Ge5 Si4 Sn1 (space group I4̄m2) (uniaxial [110] strain of -0.5%) was studied in LDA, where its energy relative to the unstrained structure equals 0.183 meV/atom and its uniaxial normal stress (compression negative) equals -0.536 GPa.

Within SevenNet-0 (machine-learned potential), Sn2Sb2Se5 (space group Cm) (-3% uniaxial strain along [100], other dimensions held) is found to have an energy relative to the unstrained structure of 3.394 meV/atom and a uniaxial normal stress (compression negative) of -1.303 GPa.

Within PET-OMat-S+D3(BJ) (machine-learned potential), Ga1 In1 N2 (space group P3m1) (shear strain of +2.4% between the [0001] and [11̄00] directions) is found to have an energy relative to the unstrained structure of 1.539 meV/atom and a shear stress of 1.514 GPa.

Within r²SCAN+D4, Cd2SSe (space group P4/mmm) (+1.6% uniaxial strain along [001]) is found to have an energy relative to the unstrained structure of 1.749 meV/atom and a uniaxial normal stress (compression negative) of 1.601 GPa.

Within PBE, rock salt InN (uniaxial [001] strain of -1.6%) is found to have an energy relative to the unstrained structure of 1.940 meV/atom and a uniaxial normal stress (compression negative) of -3.114 GPa.

C3 Ge5 (space group P4̄3m) (uniaxial [001] strain of +1%) was studied in PBE, where its energy relative to the unstrained structure equals 0.710 meV/atom and its uniaxial normal stress (compression negative) equals 1.790 GPa.

Within MACE-MPA-0 (machine-learned potential), As1 K1 O2 (space group Pbcm) ((100) plane strained biaxially by +2%, remaining dimensions unchanged) is found to have an energy relative to the unstrained structure of 4.018 meV/atom and a mean in-plane stress (negative in compression) of 1.571 GPa.

beta-tin-type InSb (space group I-4m2) (-0.8% biaxial strain in the (001) plane) was studied in r2SCAN (remark: doubtful), where its energy relative to the unstrained structure equals 1.417 meV/atom.

Within PBE, Cd4 O4 P1 Y1 (space group P4/mmm) (+2.4% (001) biaxial strain) is found to have an energy relative to the unstrained structure of 11.33 meV/atom and a mean in-plane stress (negative in compression) of 4.252 GPa.

Si1 Sn1 (space group Fm3̄m) (-0.75% (001) biaxial strain) was studied in MACE-MPA-0 (machine-learned potential), where its energy relative to the unstrained structure equals 1.267 meV/atom and its mean in-plane stress (negative in compression) equals -1.250 GPa.

rock salt TlI (-0.5% (001) biaxial strain) was studied in PET-OMat-S (machine-learned potential), where its energy relative to the unstrained structure equals 0.255 meV/atom and its mean in-plane stress (negative in compression) equals -0.183 GPa.

Within PET-OMat-S (machine-learned potential), a sheet of Mo1 Nb2 S8 W1 (biaxially strained in plane by +0.5%) is found to have an energy relative to the unstrained structure of 0.704 meV/atom and an avg. in-plane σ2D (tension > 0) of 0.722 N/m.

Within rigid-ion Morse (force field), rutile SnO₂ (+1.5% (001) biaxial strain) is found to have an energy relative to the unstrained structure of 6.686 meV/atom and a mean in-plane stress (negative in compression) of 5.821 GPa.

Mg1 O6 Sn2 Zn1 (space group R3) (+1% (0001) biaxial strain) was studied in PET-OMat-S (machine-learned potential), where its energy relative to the unstrained structure equals 2.341 meV/atom and its mean in-plane stress (negative in compression) equals 3.165 GPa.

Within GFN1-xTB (tight binding), Ga1 In2 N3 (space group P3̄m1) (+0.75% (101̄0) biaxial strain) is found to have an energy relative to the unstrained structure of 0.951 meV/atom and a mean in-plane stress (negative in compression) of 1.522 GPa.

Within PW91, a sheet of GeSSe (+1.2% uniaxial strain in its plane, at right angles to a shortest lattice vector) is found to have an energy relative to the unstrained structure of 1.001 meV/atom and a uniaxial stress (tension positive) of 0.841 N/m.

K2 O3 Te1 (space group P3̄) (-1.5% (0001) biaxial strain) was studied in PET-OMat-S+D3(BJ) (machine-learned potential), where its energy relative to the unstrained structure equals 2.107 meV/atom and its mean in-plane stress (negative in compression) equals -1.146 GPa.

Hf1 O8 Zr3 (space group P4̄m2) ((001) plane strained biaxially by +1.6%, remaining dimensions unchanged) was studied in PW91, where its energy relative to the unstrained structure equals 10.14 meV/atom and its mean in-plane stress (negative in compression) equals 8.525 GPa.

Co3 Ge1 Ni1 Si1 (space group Pm) (+1.5% (010) biaxial strain) was studied in PET-OMat-S (machine-learned potential), where its energy relative to the unstrained structure equals 4.089 meV/atom and its mean in-plane stress (negative in compression) equals 3.748 GPa.

Within PBEsol, Au1 Ga1 Sc1 Y1 (space group P4̄3m) (+0.8% (001) biaxial strain) is found to have an energy relative to the unstrained structure of 0.443 meV/atom and a mean in-plane stress (negative in compression) of 0.367 GPa.

Within PET-OMat-S (machine-learned potential), tetragonal perovskite PbTiO₃ (uniaxial strain ∥ [100]: +2.4%, transverse dimensions constant) is found to have an energy relative to the unstrained structure of 4.234 meV/atom and a uniaxial normal stress (compression negative) of 3.916 GPa.

Within PBE, HfTiO4 (space group P-421m) (+4.5% shear strain between [100] and [001]) is found to have an energy relative to the unstrained structure of 7.758 meV/atom and a shear stress of 4.668 GPa.

Within PET-OMat-S (machine-learned potential), NbTi3O8 (space group C2/m) (+1.5% biaxial strain in the (001) plane) is found to have an energy relative to the unstrained structure of 4.322 meV/atom and a mean in-plane stress (negative in compression) of 4.178 GPa.

Au (space group Fm-3m) (+1.5% biaxial strain in the (001) plane) was studied in SevenNet-0 (machine-learned potential), where its energy relative to the unstrained structure equals 0.920 meV/atom and its mean in-plane stress (negative in compression) equals 0.536 GPa.